| Compound | Space group | Case | Method | Remark | Result |
|---|---|---|---|---|---|
| InBAs2 | I-42d | - | HSE06 | - | computed electronic band gap 1.3 eV |
| ordered Ba₀.₅Sr₀.₅ThN₂ | P6̄m2 | gap: HSE06, wavelength: 589, thickness: 500 | r²SCAN+rVV10 with independent particles and HSE06's gap, where absorption reaches 1 per μm | by direct transitions alone, 0.24 eV above the indirect gap | photon energy at α = 1 × 10⁴ cm⁻¹ 1.73 eV |
| TlOCl | Pmmn | - | r²SCAN+rVV10 | - | electron band mass 0.28 m_e |
| K₂In₂SnO₆ | C2/m | - | strained cells' stresses (r²SCAN) | - | longitudinal elastic modulus (AMSET input) 140 GPa |
| UV₂O₈ | Pban | - | r²SCAN+rVV10 | - | net magnetization 0.0 μB per atom |
| wurtzite CdTe | - | - | r²SCAN, for one domain at 0 K | - | absolute c-axis piezoelectric strain coefficient d33 2.0 pC/N |
| Ag2BaSiTe4 | I-42m | - | r²SCAN+rVV10 | - | cell volume per atom 31 Å³/atom |
| In₃AsTe₂Br₂ | P3m1 | - | r2SCAN | - | formation energy per atom -0.6 eV atom⁻¹ |
| BiH₃F₆ | R3 | - | HSE06 | - | static k value 6 |
| Tl₂Zr(PO₄)₂ | P3̄ | - | r²SCAN, of the electrons alone, at long wavelengths | - | index of refraction 1.801; optical anisotropy Δn 0.012 |
| CaGa₂Br₅Cl | P2₁2₁2₁ | - | HSE06 | - | computed electronic band gap 4.6 eV |
| ScSI | Pmmn | - | r²SCAN+D4 | - | electron DOS mass 5.69 m_e; smallest splitting between the lowest and next conduction bands near the conduction band minimum 0.00 eV; minimum directional electron effective mass 0.85 m_e; electron effective mass in the heaviest direction 6.18 m_e; energy of the next band above the CBM at the same k-point, relative to the CBM 0.61 eV; m*_DOS,h 0.66 m_e |